At the PET-OMat-S (machine-learned potential) level, a (10-10) slab of CsKNa2Te2 (space group P-3m1) (18.5 Å thick film) shows a surface energy of 0.4 J/m^2.

At the hybrid DFT (HSE06) level, Vac_Mg⁰ in MgZrGa6 (space group P4/mmm) (32 atoms/cell) shows a density of states N(E) averaged over approximately EF ± 0.4 eV of 0.316 states/eV per atom.

According to v2-sregTM, a (010) slab of SrW2O6 (space group C2/m) (17.6 Å thick film) has an E_vac − E_CBM of 4.5 eV.

At the DFT (PBEsol) level, Nb5GaSb2 (space group C2/c) shows a density of states N(E) averaged over approximately EF ± 0.4 eV of 0.585 states/eV per atom.

At the hybrid DFT (HSE06) level, a (10-10) slab of YNi4Ga2Al (space group R-3m) (5.8 Å thick film) (remark: doubtful: it includes the strain energy of another functional's geometry) shows a surface energy of 1.7 J/m^2.

At the DFT (PBEsol) level, TiNiAl6 (space group C2/m) shows a density of states N(E) averaged over approximately EF ± 0.2 eV of 0.421 states/eV per atom, a Voigt–Reuss–Hill shear modulus of 46.35 GPa, a Young's modulus (Voigt–Reuss–Hill average) of 121.9 GPa, a Poisson's ratio (Hill) of 0.315, a speed of sound (longitudinal, polycrystalline) of 6.754 km s⁻¹ and a transverse acoustic velocity vT in polycrystalline form of 3.513 km s⁻¹.

According to DFT (PBEsol), the (11-20) surface of MgCd2ZnSe4 (space group P3m1) (10.5 Å film) has an ionisation energy of 5.9 eV.

According to hybrid DFT (HSE06), a (100) slab of ordered Ga0.6Al0.4P (space group C2) (8.6 Å thick film) has a theoretical Eg (direct) of 1.902 eV.

According to HISS, Ca2SiO4 (space group C2/c) has a theoretical Eg (direct) of 7.136 eV.

At the HISS level, Ni_Pd in La2PdAs2 (space group P63/mmc) (1 of 6 replaced) shows a density of states N(E) averaged over approximately EF ± 0.4 eV of 0.133 states/eV per atom.

At the hybrid DFT (HSE06) level, TaNb3O10 (space group P1) shows a theoretical largest energy gap near the Fermi level of 3.823 eV and a theoretical energy gap between occupied and unoccupied states of 3.823 eV.

According to DFT (r2SCAN), Vac_Pd⁰ in Ca3Pd2Ag (space group P4/mmm) (supercell size: 24 atoms, reference: pure elements) has a defect formation energy of 1.3 eV.

According to HSE06+D3(BJ), a free-standing 2D crystal of Sn2PtS5Se (space group Cm) (1-layer-thick film) has a theoretical band gap Eg of 2.4 eV.

According to hybrid DFT (HSE06), Rb3KCl8 (space group P1) has a theoretical band gap Eg of 3.8 eV.

At the hybrid DFT (HSE06) level, the (110) surface of Sc5Pd4Zn (space group P4/mmm) (9.2 Å film) shows a WF of 3.6 eV.

At the DFT-LDA level, CsLi2YBr6 (space group P1) shows a theoretical largest energy gap near the Fermi level of 3.994 eV and a theoretical energy gap between occupied and unoccupied states of 3.994 eV.